When Ti4Ca2SrBaO12 (I4/mmm) (+2% biaxial strain in the (001) plane) is calculated with DFT (PBE), the electron band mass is 0.61 m₀. We ran mBJ on Pb2ZrSnO6 (Pmm2) (+0.75% uniaxial strain along [100]) and found that its electron band mass is 0.39 m₀.